| compound | system | method | remark | common logarithm of the total one-step unimolecular decomposition rate constant, in s⁻¹, at 300 °C | common logarithm of the total one-step unimolecular decomposition rate constant, in s⁻¹, at 400 °C |
|---|---|---|---|---|---|
| gaseous Al(N(CH3)2)2(CH3) | 10 Pa in 100 Pa of N2 | unimolecular rate theory on ωB97M-V//PBE0-D3(BJ) | this method missed its lab check on main-group rates | -2.9 | -0.4 |